Calculated properties

Compound; Symmetry; System; Method; Remark; Result
orthorhombic ordered Hf0.25Zr0.75Bi; Pmmn; neutral zirconium monovacancy (VZr) (next to 6 Bi, 1 Hf and 3 Zr), 32-atom supercell; DFT (r2SCAN); -; "avg. 1NN radial relaxation around the defect (+ outward, − inward) -0.037 Å; maximum host-atom displacement 0.211 Å"
rhombohedral Ti3CrC4; R-3m; scandium-on-titanium substitution (ScTi) (site 2 of 2), 1/12 substitution; DFT (PBEsol); doubtful: the cells may differ in a second way, such as a distortion that only some of them made, so their differences needn't come from the stated change; "density of states within about 0.4 eV of the Fermi energy 0.372 states/eV per atom; DOS spin polarization near EF 6.13 %; net spin magnetic moment per cell 0.993 μ_B; largest single-site spin moment (m_max) 0.316 μ_B"
tetragonal ordered Hf0.5Zr0.5TaGe; I4mm; vanadium-on-tantalum substitution, 1/10 substitution; r2SCAN+SOC; -; density of states within about 0.4 eV of the Fermi energy 0.458 states/eV per atom
(11-20)-oriented rhombohedral VGaO2 surface; R-3m; 6.9 Å thick layer; DFT (PBEsol); -; vacuum work function 3.95 eV
Mg6MnGa2; -; (10-10) slab, about 14 Å thick, orientation given in the ordered crystal's axes, with aluminum in place of the outermost gallium; DFT (PBEsol); -; vacuum work function 3.91 eV
(001)-oriented orthorhombic ZrCoGe surface; Pnma; 7.1 Å thick layer; DFT (LDA); -; density of states within about 0.2 eV of the Fermi energy 1.099 states/eV per atom
alpha-Y2Si2O7; -; neutral oxygen monovacancy (VO) (site 4 of 14), 44-atom supercell; PBE0; -; "calculated widest gap in the density of states around EF 4.775 eV; calculated highest occupied to lowest unoccupied eigenvalue gap 4.775 eV"
(11-20)-oriented trigonal Mn6CN2 surface; P-31m; 4.7 Å thick layer; DFT (PBEsol); -; vacuum work function 3.79 eV
orthorhombic K2ZnSi2O6; C2221; phosphorus-on-oxygen substitution (PO) (site 4 of 4), 1/24 substitution; MACE-MPA-0 (machine-learned potential); -; substitutional energy 5.36 eV
NbPt8; I4/mmm; -; r2SCAN+SOC; doubtful: it includes the strain energy of another functional's geometry; formation energy per atom -0.38 eV/atom
Hg3Zn2Te5; R3m; (11-20) surface, 4.5 Å film; HISS; -; calculated energy gap 2.61 eV
trigonal YScSe2; P-3m1; neutral scandium antisite on the yttrium site (ScY), 36-atom supercell; DFT (r2SCAN); -; density of states within about 0.4 eV of the Fermi energy 0.616 states/eV per atom
tetragonal Fe6Co3PtNi2; P4/mmm; zinc-on-iron substitution (ZnFe) (site 2 of 3), 16.7% Zn-doped; DFT (PBEsol); -; "density of states within about 0.4 eV of the Fermi energy 0.960 states/eV per atom; DOS spin polarization near EF -65.43 %; net spin magnetic moment per cell 20.2 μ_B; largest single-site spin moment (m_max) 2.874 μ_B"
(001)-oriented orthorhombic ordered K0.5Li0.5CuBr2 surface; I222; 4.2 Å thick layer; vdW-DF3-opt2; doubtful: it includes the strain energy of another functional's geometry; γ_surf 0.17 J/m²
cubic Laves phase TiCo2; -; iridium-on-cobalt substitution (IrCo), 1/16 substitution; DFT (PBEsol); -; density of states within about 0.4 eV of the Fermi energy 1.396 states/eV per atom
tetragonal HfTi2Zn3; P4/mmm; -; PET-OMat-S (machine-learned potential); without LO-TO splitting; top zone-centre optical mode 240 cm⁻¹